With DD-r2SCAN, we obtain for Se on O's site in monoclinic ZrO2 [P21/c] (on the O site with 3 Zr neighbours at a mean 2.09 Å, net spin 0 μB at charge +4 and 1 μB at charge +3, in a metastable form at charge +4) (remark: it has rearranged away from the named sites; one charge is never the lowest (negative U); such values missed their lab check) an emission width at 0 K (electron capture at charge +4) of 0.50 eV.
With DD-r2SCAN, we obtain for the Na_Ga defect in beta-Ga2O3 [C2/m] (Ga site in a shell of 6 O, mean radius 2.00 Å, charge states -1 and -2 with net moments of 1 μB and 0 μB respectively) (remark: the host also self-traps holes; such values missed their lab check) an emission width at 0 K (hole capture at charge -2) of 0.52 eV.
Calculations on the Co_Hf defect in hafnon (HfSiO4) (total spin moment of 4 μB in the -1 charge state and 3 μB in the -2 charge state) with r2SCAN meta-GGA (remark: such values missed their lab check) yield an emission width at 0 K (electron capture at charge -1) of 0.52 eV and an emission width at 0 K (hole capture at charge -2) of 0.49 eV.
With DD-r2SCAN, we obtain for a nearest-neighbor Ta_Hf–Ba_Hf pair in monoclinic HfO2 [P2_1/c] (total spin moment of 1 μB in the -2 charge state and 2 μB in the -3 charge state) (remark: the spin is unsure; the pair isn't bound at some charges; the host also self-traps holes; such values missed their lab check) an emission width at 0 K (hole capture at charge -3) of 0.51 eV.
With r2SCAN meta-GGA, we obtain for vanadium on a lattice site in diamond (C) (total spin moment of 1 μB in the 0 charge state and 2 μB in the -1 charge state) (remark: such values missed their lab check) an emission width at 0 K (electron capture at charge 0) of 0.15 eV and an emission width at 0 K (hole capture at charge -1) of 0.14 eV.
Calculations on a nearest-neighbor Mg_Si–B_Si pair in 4H-SiC [P6_3mc] (on two quasi-cubic Si lattice sites, total spin moment 3 μB in the 0 charge state and 2 μB in the -1 charge state, a metastable rather than ground state in the -1 charge state) with HISS (remark: the spin is unsure; such values missed their lab check) yield an emission width at 0 K (hole capture at charge -1) of 0.38 eV.
With r2SCAN meta-GGA, we obtain for Ge on Si's site next to N on Si's site in diamond cubic Si [Fd-3m] (net spin 1 μB at charge 0 and 0 μB at charge -1) (remark: such values missed their lab check) an emission width at 0 K (hole capture at charge -1) of 0.17 eV.
Calculations on a nearest-neighbor C_Si–C_Si pair in beta-Si3N4 (overall spin moment 1 μB when the defect charge is -1, 0 μB when it is -2, metastable arrangement when it is -2) with HSE06 hybrid DFT (remark: one charge is never the lowest (negative U); such values missed their lab check) yield an emission width at 0 K (hole capture at charge -2) of 0.71 eV.